Simulation summary

Compound	Space group	Case	Theory	Remark	Result	expt.
ScZr5N4	C2/m, No. 12	-	DFT-r2SCAN	-	E_f -1.6 eV/atom	-
K2NaInSb2	Ibam, No. 72	-	DFT-HSE06	-	theoretical lowest direct bandgap 1.20 eV; theoretical band gap in the presence of spin-orbit coupling 0.97 eV	-
Sr6Ca2As2Te5	R-3m, No. 166	-	r2SCAN+rVV10	-	atomic volume 35 Å³/atom	-
hafnia	Pbca, No. 61	-	DFT-r2SCAN	-	E_f -3.8 eV/atom	HfO2 (monoclinic, P21/c): formation enthalpy = -1144.7 kJ/mol (298 K)
Sr5CaCu12Si6Se24	C2	-	DFT (LDA)	-	volumetric mass density 5.27 g/cm^3; energy relative to competing phases 46 meV per atom	-
SrCd2As6O18 (10-14)	R-3m, No. 166	-	r2SCAN+rVV10	-	γ_surf 1.1 J/m^2	-
Sn12Ta5Se22	P1, No. 1	-	r2SCAN+rVV10	the magnetic order is undecided	largest atomic magnetic moment 0.32 μB; saturation magnetic polarisation Js 0.00 T; unsigned degree of spin polarisation at EF 0.00 %; energy of the lowest non-ferromagnetic order relative to the ferromagnetic state -19 meV per magnetic atom	-
LaCuS2 (11-1)	P21/c, No. 14	-	DFT-r2SCAN	-	γ_surf 0.5 J/m^2	-
sulfur trioxide trimer	R3m, No. 160	-	DFT-r2SCAN	-	net magnetization 0.0 Bohr magnetons per atom	-
K2CaAu3As3	P63/mmc, No. 194	neutral vacant Ca site (VCa)	DFT-r2SCAN	-	vacancy-induced Δμ_tot -1.83 μB	-
Mo2CoAl3	P63/mmc, No. 194	-	DFT-r2SCAN	-	theoretical VBM–CBM gap 0.0 eV	-
Sc6InGa	Fm-3m	(100) surface	DFT-r2SCAN	-	γ_surf 1.2 J/m^2	-